Computed values

## arsenic dioxide, 2D sheet
LAK results
electron affinity: 4.50 eV

## In5Sn2 (#12)
PET-OMAD-S (machine-learned potential) results
remark: without LO-TO splitting
ω_max(Γ): 100 cm^-1

## Sc4In3N7 (#146), Lu-on-Sc substitution (site 1 of 2), with 12.5% lutetium
HSE06 results
cell parameter a: 8.562 Å
unit-cell edge length c: 7.929 Å
mean dopant–neighbour distance over the 6 closest atoms: 2.313 Å
lattice volume change on a per-atom basis: 1.366 %

## orthorhombic plumbous chloride, (110) face, 3.6 Å thick film
PBEsol results
electron affinity: 3.22 eV

## nickel monoselenide (#166), 2D sheet, 1-layer-thick film
HSE06+D3(BJ) results
electronic density of states near the Fermi level (within about 0.2 eV): 0.515 states/eV per atom

## AuAg4 (#166), (10-11) face, 9.9 Å thick film
PBEsol results
work function φ: 4.48 eV

## TiTa2NbC4 (#160), neutral Nb-on-Ta antisite (site 1 of 2), 32-atom cell, chemical potentials of the pure elements
r2SCAN results
defect formation enthalpy ΔH_f: 0.09 eV

## Sc4AgZn (#123), Al-on-Zn substitution, substituted fraction x = 1/4
r²SCAN+SOC results
remark: doubtful: it includes the strain energy of another functional's geometry
ΔE_sub: -0.18 eV

## trivanadium tetrasulfide (#12), (010) face, 4.8 Å thick film
PBEsol results
remark: not the ground state
specific surface energy: 1.01 J m-2

## In4N2AsSb (#25), neutral As vacancy, calculated in a cell of 32 atoms
PBEsol results
electronic density of states near the Fermi level (within about 0.4 eV): 0.198 states/eV per atom

## LaIrNi2 (#160), (11-20) face, 4.2 Å thick film
HISS+SOC results
remark: doubtful: it includes the strain energy of another functional's geometry
specific surface energy: 1.71 J m-2

## Ca3Cu7Mg2 (#166)
LDA results
mean atomic volume: 16.2 Å³/atom

## MnAu2Ag6 (#12), (001) face, 12.1 Å thick film
r²SCAN+rVV10 results
specific surface energy: 1.28 J m-2

## IrRhZnGa (F-43m), Pd substituting for Ir, 25% Pd
SOGGA results
electronic density of states near the Fermi level (within about 0.4 eV): 0.238 states/eV per atom

## IrCo2Pt (#129), (100) face, 5.6 Å thick film
PBEsol results
work function φ: 5.31 eV

## chalcopyrite CGSe, Mo-on-Ga substitution, substituted fraction x = 1/8
SOGGA results
calculated energy gap between occupied and unoccupied states: 0.000 eV